* NbCuSn(010) surface (space group Pnma, orthorhombic), 7.8 Å film: r2SCAN+D3(BJ)-ATM mean density of states in a window of roughly ±0.2 eV centred on E_F 0.509 states/eV per atom